Calculated properties

Task: estimate the ωB97X-D3(BJ) result for the reactant complex (RC) for HfCl₄ + HOSiH₂OSiH₂OH → Hf(OSiH₂OSiH₂OH)Cl₃ + HCl in the gas phase (singlet; second reactant: a molecular model of a pair of neighbouring silanols; surface modeled: silica).
Answer: length of the Hf–Cl bond that is cleaved in the reaction 2.43 angstrom, bond order (Mayer) of the Hf–Cl bond broken on going from reactants to products 0.90, length of the H–O bond that is cleaved in the reaction 0.97 angstrom, bond order (Mayer) of the H–O bond broken on going from reactants to products 0.89, Hf-O bond distance (bond that forms during the reaction) 2.32 angstrom and bond order (Mayer) of the Hf–O bond formed on going from reactants to products 0.34

Task: estimate the PBE0-D3(BJ) result for gaseous HfCl4(NMe3).
Answer: d_Hf-Cl (central atom-ligand bond) 2.343 angstrom, d_Hf-N (central atom-ligand bond) 2.473 angstrom, IAO atomic charge at the Hf center 1.23 e and atoms-in-molecules (AIM) charge of the central Hf atom 2.47 e

Task: estimate the ωB97X-D3(BJ) result for the gas-phase reaction HfCpCl3 + cyclo[NHSiH2NHSiH2] → Hf(NHSiH2NHSiH2Cl)CpCl2 (second reactant: a molecular model of a silazane ring of two Si; surface modeled: silicon nitride) (remark: the new group bends back onto the metal, which a surface may not allow).
Answer: separation in the product of the hafnium and chlorine atoms whose bond was cleaved 5.45 angstrom, Mayer bond order between the formerly bonded Hf and Cl atoms in the product 0.00, new Hf–N bond length in the product 2.07 angstrom, MBO(Hf–N) for the new bond in the product 1.01, new Si–Cl bond length in the product 2.07 angstrom and MBO(Si–Cl) for the new bond in the product 1.11

Task: estimate the ωB97X-D3(BJ) result for the product complex of the gas-phase reaction HfCpCl3 + Si(OSiH3)3 → HfCpCl2 + SiCl(OSiH3)3 (doublet; second reactant: a molecular model of an E′ centre, which is a threefold Si with an unpaired electron; surface modeled: silica).
Answer: length of the Hf–Cl bond that is cleaved in the reaction 3.87 angstrom, bond order (Mayer) of the Hf–Cl bond broken on going from reactants to products 0.03, Si-Cl bond distance (bond that forms during the reaction) 2.03 angstrom and bond order (Mayer) of the Si–Cl bond formed on going from reactants to products 1.23

Q: What does ωB97X-D3(BJ) give for the transition state of the gas-phase reaction HfCpCl3 + cyclo[OSiH2OSiH2OSiH2] → Hf(OSiH2OSiH2OSiH2Cl)CpCl2 (singlet path; second reactant: a molecular model of a siloxane ring of three Si; surface modeled: silica)?
A: The Hf···Cl separation in the bond undergoing cleavage is 2.55 angstrom, the Mayer bond order for the Hf-Cl bond being cleaved is 0.54, the Si···O separation in the bond undergoing cleavage is 1.88 angstrom, the Mayer bond order for the Si-O bond being cleaved is 0.63, the length of the forming Hf–O bond is 2.15 angstrom and the Hf–O Mayer bond order (forming bond) is 0.47.

Q: What does ωB97X-D3(BJ) give for the gas-phase reaction HfCpCl3 + SiH3OH → Hf(OSiH3)CpCl2 + HCl (second reactant: a molecular model of a lone silanol, in its smallest model; surface modeled: silica)?
A: The internuclear separation of the reacting Hf–Cl bond in the first reactant is 2.35 angstrom, the Mayer bond index for the Hf-Cl bond that reacts in the first reactant is 1.10, the q(Hf) (Hirshfeld, reactant 1) is 0.56 e, the H–O interatomic distance for the bond undergoing reaction in the second reactant is 0.96 angstrom and the second-reactant Mayer bond order for the H–O bond that undergoes reaction is 0.94.

Task: estimate the ωB97X-D3(BJ) result for the gas-phase reaction HfCp2Cl2 + cyclo[NHSiH2NHSiH2] → Hf(NHSiH2NHSiH2Cl)Cp2Cl (second reactant: a molecular model of a silazane ring of two Si; surface modeled: silicon nitride).
Answer: internuclear separation of the reacting Hf–Cl bond in the first reactant 2.41 angstrom, Mayer bond index for the Hf-Cl bond that reacts in the first reactant 1.03 and q(Hf) (Hirshfeld, reactant 1) 0.51 e

Task: estimate the ωB97X-D3(BJ) result for an intermediate of the gas-phase reaction HfCl4 + SiH3OSiOSiH3 → Hf(SiCl(OSiH3)2)Cl3 (singlet, with both the old and the new bonds; second reactant: a molecular model of a twofold Si, which is a silylene; surface modeled: silica).
Answer: length of the Hf–Cl bond that is cleaved in the reaction 2.66 angstrom, bond order (Mayer) of the Hf–Cl bond broken on going from reactants to products 0.44, Hf-Si bond distance (bond that forms during the reaction) 2.93 angstrom, bond order (Mayer) of the Hf–Si bond formed on going from reactants to products 0.06, Si-Cl bond distance (bond that forms during the reaction) 2.30 angstrom and bond order (Mayer) of the Si–Cl bond formed on going from reactants to products 0.76

Q: What does PBE0-D3(BJ) give for gaseous HfCl (remark: spin-orbit coupling is treated only roughly)?
A: The d_Hf-Cl (central atom-ligand bond) is 2.286 angstrom, the IAO atomic charge at the Hf center is 0.31 e and the atoms-in-molecules (AIM) charge of the central Hf atom is 0.64 e.

Q: What does ωB97X-D3(BJ) give for the gas-phase reaction HfCp2Cl2 + Si(OH)(CH3)(OSiH3)2 → Hf(OSi(CH3)(OSiH3)2)Cp2Cl + HCl (second reactant: a molecular model of a silanol beside a methyl; surface modeled: a low-k organosilicate)?
A: The internuclear separation of the reacting Hf–Cl bond in the first reactant is 2.41 angstrom, the Mayer bond index for the Hf-Cl bond that reacts in the first reactant is 1.03, the q(Hf) (Hirshfeld, reactant 1) is 0.51 e, the H–O interatomic distance for the bond undergoing reaction in the second reactant is 0.96 angstrom and the second-reactant Mayer bond order for the H–O bond that undergoes reaction is 0.93.

Q: What does ωB97X-D3(BJ) give for gaseous HfCl(OH) (name: chloro(hydroxo)hafnium)?
A: The Hf–Cl interatomic distance is 2.344 angstrom, the Hf–O interatomic distance is 1.899 angstrom and the Cl–Hf–O valence angle is 156 degrees.

Task: estimate the ωB97X-D3(BJ) result for the product complex of the vapor-phase ligand redistribution HfCl₄ + Al(CH₃)₃ → Hf(CH₃)Cl₃ + Al(CH₃)₂Cl (S = 0).
Answer: length of the Hf–Cl bond that is cleaved in the reaction 2.56 angstrom, bond order (Mayer) of the Hf–Cl bond broken on going from reactants to products 0.57, length of the Al–C bond that is cleaved in the reaction 4.26 angstrom, bond order (Mayer) of the Al–C bond broken on going from reactants to products 0.00, Hf-C bond distance (bond that forms during the reaction) 2.16 angstrom and bond order (Mayer) of the Hf–C bond formed on going from reactants to products 1.17

Task: estimate the ωB97X-D3(BJ) result for the product complex of the vapor-phase ligand redistribution HfCl₄ + AlI₃ → HfCl₃I + AlClI₂ (S = 0).
Answer: length of the Hf–Cl bond that is cleaved in the reaction 2.69 angstrom, bond order (Mayer) of the Hf–Cl bond broken on going from reactants to products 0.42, length of the Al–I bond that is cleaved in the reaction 4.87 angstrom, bond order (Mayer) of the Al–I bond broken on going from reactants to products 0.00, Hf-I bond distance (bond that forms during the reaction) 2.66 angstrom and bond order (Mayer) of the Hf–I bond formed on going from reactants to products 1.25

Task: estimate the ωB97X-D3(BJ) result for a ligand-exchange intermediate for HfCl₄(g) + SiH₂Cl₂(g) → HfHCl₃(g) + SiHCl₃(g) (S = 0, new bonds formed and old bonds not yet broken).
Answer: length of the Hf–Cl bond that is cleaved in the reaction 2.71 angstrom, bond order (Mayer) of the Hf–Cl bond broken on going from reactants to products 0.35, length of the Si–H bond that is cleaved in the reaction 1.68 angstrom, bond order (Mayer) of the Si–H bond broken on going from reactants to products 0.50, Hf-H bond distance (bond that forms during the reaction) 1.95 angstrom and bond order (Mayer) of the Hf–H bond formed on going from reactants to products 0.42

Q: What does ωB97X-D3(BJ) give for gas-phase silyl group transfer between HfCl₄ and SiHCl₃ producing Hf(SiCl₃)Cl₃ and HCl?
A: The internuclear separation of the reacting Hf–Cl bond in the first reactant is 2.31 angstrom, the Mayer bond index for the Hf-Cl bond that reacts in the first reactant is 1.17, the q(Hf) (Hirshfeld, reactant 1) is 0.66 e, the H–Si interatomic distance for the bond undergoing reaction in the second reactant is 1.47 angstrom and the second-reactant Mayer bond order for the H–Si bond that undergoes reaction is 0.94.

Task: estimate the ωB97X-D3(BJ) result for the transition state of the gas-phase reaction HfCpCl3 + HOSiH2OSiH2OH → Hf(OSiH2OSiH2OH)CpCl2 + HCl (singlet path; path: proton relay through the neighboring OH; second reactant: a molecular model of a pair of neighbouring silanols; surface modeled: silica).
Answer: Hf···Cl separation in the bond undergoing cleavage 2.74 angstrom, Mayer bond order for the Hf-Cl bond being cleaved 0.47, H-O distance (shorter breaking bond) 1.29 Å, H-O Mayer bond order (shorter breaking bond) 0.34, H-O distance (longer breaking bond) 1.73 Å and H-O Mayer bond order (longer breaking bond) 0.09

Task: estimate the ωB97X-D3(BJ) result for the transition state of the gas-phase reaction HfCpCl3 + SiF(OH)(OSiH3)2 → Hf(OSiF(OSiH3)2)CpCl2 + HCl (singlet path; second reactant: a molecular model of a silanol beside a fluoride; surface modeled: silica).
Answer: Hf···Cl separation in the bond undergoing cleavage 2.80 angstrom, Mayer bond order for the Hf-Cl bond being cleaved 0.45, H···O separation in the bond undergoing cleavage 1.42 angstrom, Mayer bond order for the H-O bond being cleaved 0.18, length of the forming Hf–O bond 2.06 angstrom and Hf–O Mayer bond order (forming bond) 0.69

Task: estimate the ωB97X-D3(BJ) result for gaseous HfCl3(OEt)⁺ (doublet, cation of: trichloro(ethoxo)hafnium).
Answer: distance from the hafnium centre to a ligand chlorine atom 2.283 angstrom, Hf–O interatomic distance 2.114 angstrom, smallest ∠(Cl–Hf–Cl) 113 degrees, ∠(Cl–Hf–Cl)_max 114 degrees, smallest angle subtended at hafnium by its chlorine and oxygen neighbours 103 degrees and θ_max(Cl–Hf–O) 109 degrees

Q: What does ωB97X-D3(BJ) give for the gas-phase reaction HfCpCl3 + Si(OH)(OSiH3)3 → Hf(OSi(OSiH3)3)CpCl2 + HCl (second reactant: a molecular model of a lone silanol; surface modeled: silica)?
A: The internuclear separation of the reacting Hf–Cl bond in the first reactant is 2.35 angstrom, the Mayer bond index for the Hf-Cl bond that reacts in the first reactant is 1.10, the q(Hf) (Hirshfeld, reactant 1) is 0.56 e, the H–O interatomic distance for the bond undergoing reaction in the second reactant is 0.96 angstrom and the second-reactant Mayer bond order for the H–O bond that undergoes reaction is 0.93.

Task: estimate the ωB97X-D3(BJ) result for the transition state of the gas-phase reaction HfCp2Cl2 + HOSiH2OSiH2OH → Hf(OSiH2OSiH2OH)Cp2Cl + HCl (singlet path; second reactant: a molecular model of a pair of neighbouring silanols; surface modeled: silica).
Answer: Hf···Cl separation in the bond undergoing cleavage 3.31 angstrom, Mayer bond order for the Hf-Cl bond being cleaved 0.37, H···O separation in the bond undergoing cleavage 1.04 angstrom, Mayer bond order for the H-O bond being cleaved 0.68, length of the forming Hf–O bond 2.19 angstrom and Hf–O Mayer bond order (forming bond) 0.49

Task: estimate the ωB97X-D3(BJ) result for the gas-phase reaction HfI4 + SiCl(OSiH3)3 → HfClI3 + SiI(OSiH3)3 (second reactant: a molecular model of a chloride; surface modeled: silica).
Answer: length of the new hafnium–chlorine bond in the first reaction product 2.31 angstrom, Mayer bond index for the Hf-Cl bond formed in the first product 1.20, Hirshfeld atomic charge of hafnium in product 1 0.45 e, length of the newly formed Si–I bond in the second product 2.43 angstrom, MBO of the newly formed Si–I bond in product 2 1.07 and Hirshfeld (stockholder) charge on the reaction-centre Si of the second product 0.53 e

Task: estimate the ωB97X-D3(BJ) result for gaseous HfCl3(NHtBu)⁻ (doublet, anion of: (tert-butylamido)trichlorohafnium).
Answer: distance from the hafnium centre to a ligand chlorine atom 2.447 angstrom, Hf–N interatomic distance 2.055 angstrom, smallest ∠(Cl–Hf–Cl) 95 degrees, ∠(Cl–Hf–Cl)_max 147 degrees, smallest angle subtended at hafnium by its chlorine and nitrogen neighbours 92 degrees and θ_max(Cl–Hf–N) 136 degrees

Q: What does ωB97X-D3(BJ) give for the reactant complex of the gas-phase reaction HfCp2Cl2 + Si(O)(OSiH3)2 → Hf(OSiCl(OSiH3)2)Cp2Cl (singlet; second reactant: a molecular model of a silanone, which is an Si=O; surface modeled: silica)?
A: The length of the Hf–Cl bond that is cleaved in the reaction is 2.52 angstrom, the bond order (Mayer) of the Hf–Cl bond broken on going from reactants to products is 0.65, the Hf-O bond distance (bond that forms during the reaction) is 4.11 angstrom, the bond order (Mayer) of the Hf–O bond formed on going from reactants to products is 0.00, the Si-Cl bond distance (bond that forms during the reaction) is 2.35 angstrom and the bond order (Mayer) of the Si–Cl bond formed on going from reactants to products is 0.51.

Q: What does ωB97X-D3(BJ) give for gas-phase ligand exchange between HfCl₄ and Si₂H₆ to form HfHCl₃ and SiH₃SiH₂Cl?
A: The internuclear separation of the reacting Hf–Cl bond in the first reactant is 2.31 angstrom, the Mayer bond index for the Hf-Cl bond that reacts in the first reactant is 1.17, the q(Hf) (Hirshfeld, reactant 1) is 0.66 e, the Si–H interatomic distance for the bond undergoing reaction in the second reactant is 1.49 angstrom, the second-reactant Mayer bond order for the Si–H bond that undergoes reaction is 0.95 and the Hirshfeld charge of the reacting Si atom in the second reactant is 0.2 e.

Task: estimate the ωB97X-D3(BJ) result for gaseous HfClBr2⁻ (singlet, anion of: dibromochlorohafnium).
Answer: Hf–Cl interatomic distance 2.375 angstrom, distance from the hafnium centre to a ligand bromine atom 2.530 angstrom, bond angle ∠(Br–Hf–Br) 122 degrees and Br–Hf–Cl valence angle 119 degrees

Q: What does ωB97X-D3(BJ) give for the transition state of the gas-phase reaction HfCl4 + Si(OH)2(OSiH3)2 → Hf(OSi(OH)(OSiH3)2)Cl3 + HCl (singlet path; second reactant: a molecular model of a geminal silanol; surface modeled: silica) (remark: another of the model's groups binds in the highest saddle, which may lie too low)?
A: The Hf···Cl separation in the bond undergoing cleavage is 2.71 angstrom, the Mayer bond order for the Hf-Cl bond being cleaved is 0.46, the H···O separation in the bond undergoing cleavage is 1.44 angstrom, the Mayer bond order for the H-O bond being cleaved is 0.20, the length of the forming Hf–O bond is 2.12 angstrom and the Hf–O Mayer bond order (forming bond) is 0.67.

Task: estimate the ωB97X-D3(BJ) result for the gas-phase reaction HfCp2Cl2 + SiH(OSiH3)3 → Hf(Si(OSiH3)3)Cp2Cl + HCl (second reactant: a molecular model of a hydride; surface modeled: silica).
Answer: internuclear separation of the reacting Hf–Cl bond in the first reactant 2.41 angstrom, Mayer bond index for the Hf-Cl bond that reacts in the first reactant 1.03, q(Hf) (Hirshfeld, reactant 1) 0.51 e, H–Si interatomic distance for the bond undergoing reaction in the second reactant 1.47 angstrom and second-reactant Mayer bond order for the H–Si bond that undergoes reaction 0.97

Q: What does ωB97X-D3(BJ) give for gaseous HfCl2(OH) (name: dichloro(hydroxo)hafnium)?
A: The distance from the hafnium centre to a ligand chlorine atom is 2.347 angstrom, the Hf–O interatomic distance is 1.899 angstrom, the bond angle ∠(Cl–Hf–Cl) is 122 degrees and the Cl–Hf–O valence angle is 119 degrees.

Task: estimate the ωB97X-D3(BJ) result for the reactant complex of the gas-phase reaction HfCp2Cl2 + Si(NH2)3 → HfCp2Cl + SiCl(NH2)3 (doublet; second reactant: a molecular model of a K centre, which is a threefold Si with an unpaired electron; surface modeled: silicon nitride).
Answer: length of the Hf–Cl bond that is cleaved in the reaction 2.52 angstrom, bond order (Mayer) of the Hf–Cl bond broken on going from reactants to products 0.81, Si-Cl bond distance (bond that forms during the reaction) 3.01 angstrom and bond order (Mayer) of the Si–Cl bond formed on going from reactants to products 0.09

Q: What does ωB97X-D3(BJ) give for gaseous HfCl2Br⁻ (singlet, anion of: bromodichlorohafnium)?
A: The distance from the hafnium centre to a ligand chlorine atom is 2.379 angstrom, the Hf–Br interatomic distance is 2.533 angstrom, the Br–Hf–Cl valence angle is 121 degrees and the bond angle ∠(Cl–Hf–Cl) is 118 degrees.

Task: estimate the ωB97X-D3(BJ) result for the transition state of the gas-phase reaction HfCl4 + SiH3OSiOSiH3 → Hf(SiCl(OSiH3)2)Cl3 (singlet path, step 1 of 2; second reactant: a molecular model of a twofold Si, which is a silylene; surface modeled: silica).
Answer: length of the Hf–Cl bond that is cleaved in the reaction 2.43 angstrom, bond order (Mayer) of the Hf–Cl bond broken on going from reactants to products 0.84, Hf-Si bond distance (bond that forms during the reaction) 2.76 angstrom, bond order (Mayer) of the Hf–Si bond formed on going from reactants to products 0.61, Si-Cl bond distance (bond that forms during the reaction) 2.72 angstrom and bond order (Mayer) of the Si–Cl bond formed on going from reactants to products 0.28

Task: estimate the ωB97X-D3(BJ) result for gas-phase silyl group transfer between HfCl₄ and Si₂H₆ producing Hf(SiH₃)Cl₃ and SiH₃Cl.
Answer: internuclear separation of the reacting Hf–Cl bond in the first reactant 2.31 angstrom, Mayer bond index for the Hf-Cl bond that reacts in the first reactant 1.17, q(Hf) (Hirshfeld, reactant 1) 0.66 e, length of the reacting Si–Si bond in the second reactant 2.33 angstrom, Mayer bond order of the reactive silicon–silicon bond in reactant 2 0.95 and Hirshfeld charge of the reacting Si atom in the second reactant 0.2 e